Simulation summary

Cr5RuRh6 (Immm); r2SCAN; chromium 3d occupation number per atom: 4.9; E_F-referenced center of mass of the occupied Cr 3d partial DOS: -1.97 eV; ruthenium 4d occupation number per atom: 7.2; E_F-referenced center of mass of the occupied Ru 4d partial DOS: -3.05 eV; rhodium 4d occupation number per atom: 8.2; E_F-referenced center of mass of the occupied Rh 4d partial DOS: -2.89 eV
triclinic C₁₄H₂₆Mo₂N₃NaO₁₇ (No. 1); r2SCAN+U+rVV10; molybdenum 4d occupation number per atom: 3.7; band center ε_4d − E_VBM of occupied Mo states: -3.77 eV; carbon 2p occupation number per atom: 2.5; band center ε_2p − E_VBM of occupied C states: -5.65 eV; oxygen 2p occupation number per atom: 4.7; band center ε_2p − E_VBM of occupied O states: -3.69 eV
LaCoIn5 (P4/mmm); r2SCAN; lanthanum 5d occupation number per atom: 2.6; E_F-referenced center of mass of the occupied La 5d partial DOS: -2.36 eV; lanthanum 4f occupation number per atom: 0.1; E_F-referenced center of mass of the occupied La 4f partial DOS: -1.28 eV; cobalt 3d occupation number per atom: 8.0; E_F-referenced center of mass of the occupied Co 3d partial DOS: -1.47 eV
tetragonal Ir₃Tm₅ (No. 130); r2SCAN; thulium 5d occupation number per atom: 2.0; E_F-referenced center of mass of the occupied Tm 5d partial DOS: -2.67 eV; iridium 5d occupation number per atom: 8.1; E_F-referenced center of mass of the occupied Ir 5d partial DOS: -2.82 eV
tetragonal Cu₂LuLiF₈ (No. 97); r2SCAN+U; lutetium 5d occupation number per atom: 0.9; band center ε_5d − E_VBM of occupied Lu states: -3.19 eV; lutetium 4f occupation number per atom: 14; band center ε_4f − E_VBM of occupied Lu states: -0.62 eV; copper 3d occupation number per atom: 9.1; band center ε_3d − E_VBM of occupied Cu states: -2.23 eV
monoclinic IrLaF₇ (No. 14); r2SCAN; lanthanum 5d occupation number per atom: 0.9; band center ε_5d − E_VBM of occupied La states: -4.81 eV; lanthanum 4f occupation number per atom: 0.2; band center ε_4f − E_VBM of occupied La states: -4.00 eV; iridium 5d occupation number per atom: 6.4; band center ε_5d − E_VBM of occupied Ir states: -3.21 eV
tetragonal europium(III) oxybromide (No. 129); r2SCAN+rVV10; europium 5d occupation number per atom: 1.2; E_F-referenced center of mass of the occupied Eu 5d partial DOS: -2.76 eV; europium 4f occupation number per atom: 6.2; E_F-referenced center of mass of the occupied Eu 4f partial DOS: -1.18 eV; oxygen 2p occupation number per atom: 4.7; E_F-referenced center of mass of the occupied O 2p partial DOS: -2.35 eV
triclinic C₁₈H₂₆F₁₂HgN₂P₂S₂ (No. 2); r2SCAN+rVV10; nitrogen 2p occupation number per atom: 2.5; band center ε_2p − E_VBM of occupied N states: -6.69 eV; hydrogen 1s occupation number per atom: 0.7; band center ε_1s − E_VBM of occupied H states: -5.75 eV; mercury 5d occupation number per atom: 9.9; band center ε_5d − E_VBM of occupied Hg states: -6.28 eV
triclinic Hg₂CuCsCl₈ (No. 2); r2SCAN+rVV10; cesium 5p occupation number per atom: 6.0; band center ε_5p − E_VBM of occupied Cs states: -6.29 eV; copper 3d occupation number per atom: 9.2; band center ε_3d − E_VBM of occupied Cu states: -2.93 eV; mercury 5d occupation number per atom: 9.9; band center ε_5d − E_VBM of occupied Hg states: -5.72 eV
Y2Sc4Si3O2 (I4/mmm); r2SCAN; yttrium 4d occupation number per atom: 1.9; E_F-referenced center of mass of the occupied Y 4d partial DOS: -2.60 eV; scandium 3d occupation number per atom: 1.7; E_F-referenced center of mass of the occupied Sc 3d partial DOS: -2.97 eV; silicon 3p occupation number per atom: 3.4; E_F-referenced center of mass of the occupied Si 3p partial DOS: -2.31 eV
BaLa4Au5 (P4/mmm); r2SCAN; gold 5d occupation number per atom: 9.6; E_F-referenced center of mass of the occupied Au 5d partial DOS: -4.81 eV
tetragonal Ni₂SmGe₂ (No. 139); r2SCAN; samarium 5d occupation number per atom: 2.2; E_F-referenced center of mass of the occupied Sm 5d partial DOS: -2.69 eV; nickel 3d occupation number per atom: 8.9; E_F-referenced center of mass of the occupied Ni 3d partial DOS: -2.01 eV; germanium 4s occupation number per atom: 1.4; E_F-referenced center of mass of the occupied Ge 4s partial DOS: -9.27 eV
monoclinic IrNiHf₂ (No. 11); r2SCAN; hafnium 5d occupation number per atom: 3.0; E_F-referenced center of mass of the occupied Hf 5d partial DOS: -2.68 eV; nickel 3d occupation number per atom: 8.8; E_F-referenced center of mass of the occupied Ni 3d partial DOS: -2.05 eV; iridium 5d occupation number per atom: 8.0; E_F-referenced center of mass of the occupied Ir 5d partial DOS: -3.31 eV
monoclinic AuIrLa₄ (No. 11); r2SCAN; lanthanum 5d occupation number per atom: 2.2; E_F-referenced center of mass of the occupied La 5d partial DOS: -1.65 eV; lanthanum 4f occupation number per atom: 0.2; E_F-referenced center of mass of the occupied La 4f partial DOS: -1.77 eV; iridium 5d occupation number per atom: 7.9; E_F-referenced center of mass of the occupied Ir 5d partial DOS: -2.73 eV
K7Ta(SO4)6 (R-3); r2SCAN; oxygen 2p occupation number per atom: 4.9; band center ε_2p − E_VBM of occupied O states: -2.61 eV
NH4NaPO3F·H2O (Pc); r2SCAN+rVV10; hydrogen 1s occupation number per atom: 0.4; band center ε_1s − E_VBM of occupied H states: -6.65 eV; fluorine 2p occupation number per atom: 5.6; band center ε_2p − E_VBM of occupied F states: -5.01 eV
orthorhombic Sn₂RuLa (No. 63); r2SCAN; lanthanum 5d occupation number per atom: 2.0; E_F-referenced center of mass of the occupied La 5d partial DOS: -2.14 eV; lanthanum 4f occupation number per atom: 0.2; E_F-referenced center of mass of the occupied La 4f partial DOS: -1.31 eV; ruthenium 4d occupation number per atom: 7.6; E_F-referenced center of mass of the occupied Ru 4d partial DOS: -1.75 eV
monoclinic Fe₇MnCa₃Sr₅O₂₄ (No. 8); r2SCAN+U; manganese 3d occupation number per atom: 4.8; E_F-referenced center of mass of the occupied Mn 3d partial DOS: -4.00 eV; iron 3d occupation number per atom: 5.6; E_F-referenced center of mass of the occupied Fe 3d partial DOS: -6.02 eV; oxygen 2p occupation number per atom: 5.1; E_F-referenced center of mass of the occupied O 2p partial DOS: -2.62 eV
orthorhombic Fe₅Y₂Si₄ (No. 69); r2SCAN; yttrium 4d occupation number per atom: 2.2; E_F-referenced center of mass of the occupied Y 4d partial DOS: -2.51 eV; iron 3d occupation number per atom: 6.9; E_F-referenced center of mass of the occupied Fe 3d partial DOS: -2.54 eV; silicon 3p occupation number per atom: 3.1; E_F-referenced center of mass of the occupied Si 3p partial DOS: -3.65 eV
monoclinic IrRb₂Cl₄F₂ (No. 12); r2SCAN+rVV10; rubidium 4p occupation number per atom: 6.0; band center ε_4p − E_VBM of occupied Rb states: -9.44 eV; iridium 5d occupation number per atom: 6.8; band center ε_5d − E_VBM of occupied Ir states: -3.29 eV; chlorine 3p occupation number per atom: 5.4; band center ε_3p − E_VBM of occupied Cl states: -2.73 eV
hexagonal GaTaTiC (No. 187); r2SCAN; titanium 3d occupation number per atom: 2.8; E_F-referenced center of mass of the occupied Ti 3d partial DOS: -2.68 eV; tantalum 5d occupation number per atom: 3.9; E_F-referenced center of mass of the occupied Ta 5d partial DOS: -3.39 eV; gallium 4s occupation number per atom: 1.2; E_F-referenced center of mass of the occupied Ga 4s partial DOS: -6.41 eV
orthorhombic CuLaCaTe₂Se (No. 63); r2SCAN+rVV10; lanthanum 5d occupation number per atom: 2.0; lanthanum 4f occupation number per atom: 0.2; band center ε_4f − E_VBM of occupied La states: -1.45 eV; copper 3d occupation number per atom: 9.8; band center ε_3d − E_VBM of occupied Cu states: -2.06 eV; tellurium 5s occupation number per atom: 1.8
rhombohedral CuNi₄Co₂ (No. 166); r2SCAN; cobalt 3d occupation number per atom: 7.7; E_F-referenced center of mass of the occupied Co 3d partial DOS: -3.01 eV; nickel 3d occupation number per atom: 8.8; E_F-referenced center of mass of the occupied Ni 3d partial DOS: -2.32 eV; copper 3d occupation number per atom: 9.8; E_F-referenced center of mass of the occupied Cu 3d partial DOS: -3.14 eV
monoclinic RuNi₃La₃ (No. 12); r2SCAN; ruthenium 4d occupation number per atom: 7.5; E_F-referenced center of mass of the occupied Ru 4d partial DOS: -2.11 eV
tetragonal Ga₂RhNiSr (No. 119); r2SCAN; nickel 3d occupation number per atom: 8.9; E_F-referenced center of mass of the occupied Ni 3d partial DOS: -1.77 eV; rhodium 4d occupation number per atom: 8.5; E_F-referenced center of mass of the occupied Rh 4d partial DOS: -2.58 eV; gallium 4s occupation number per atom: 1.4; E_F-referenced center of mass of the occupied Ga 4s partial DOS: -6.58 eV
orthorhombic Ce₃NS₃ (No. 62); r2SCAN; sulfur 3p occupation number per atom: 4.6; E_F-referenced center of mass of the occupied S 3p partial DOS: -3.74 eV
tetragonal MnGe₂ (No. 140); r2SCAN; manganese 3d occupation number per atom: 5.9; E_F-referenced center of mass of the occupied Mn 3d partial DOS: -2.26 eV; germanium 4s occupation number per atom: 1.5; E_F-referenced center of mass of the occupied Ge 4s partial DOS: -8.22 eV; germanium 4p occupation number per atom: 2.7; E_F-referenced center of mass of the occupied Ge 4p partial DOS: -3.75 eV
orthorhombic TcPuB₂ (No. 62); r2SCAN; plutonium 6d occupation number per atom: 2.5; E_F-referenced center of mass of the occupied Pu 6d partial DOS: -3.17 eV; plutonium 5f occupation number per atom: 5.2; E_F-referenced center of mass of the occupied Pu 5f partial DOS: -1.24 eV; technetium 4d occupation number per atom: 5.9; E_F-referenced center of mass of the occupied Tc 4d partial DOS: -2.43 eV
orthorhombic FeSO₄·2H₂O (No. 56); r2SCAN+U; iron 3d occupation number per atom: 6.2; band center ε_3d − E_VBM of occupied Fe states: -3.09 eV; hydrogen 1s occupation number per atom: 0.3; band center ε_1s − E_VBM of occupied H states: -8.75 eV; sulfur 3p occupation number per atom: 1.2; band center ε_3p − E_VBM of occupied S states: -7.82 eV
monoclinic CoTeO₄ (No. 10); r2SCAN+U+rVV10; oxygen 2p occupation number per atom: 5.0; band center ε_2p − E_VBM of occupied O states: -3.70 eV
rhombohedral CrIn₂YS₆ (No. 146); r2SCAN; sulfur 3p occupation number per atom: 4.7; band center ε_3p − E_VBM of occupied S states: -2.04 eV
orthorhombic Sc₃SiC₃ (No. 63); r2SCAN; scandium 3d occupation number per atom: 1.7; silicon 3p occupation number per atom: 2.5; carbon 2p occupation number per atom: 3.6; E_F-referenced center of mass of the occupied C 2p partial DOS: -2.49 eV